First-principles data

1. AsSbSc2 (space group P4/mmm, #123): rMS-RPBEl density of states within about 0.2 eV of the Fermi energy 0.125 states/eV per atom
2. PdAu4Ag4 (space group I4/mmm), (001) surface, 6.0 Å film: HSEsol (remark: doubtful: the k-mesh, or the interpolation on it, may be too coarse) density of states within about 0.2 eV of the Fermi energy 0.275 states/eV per atom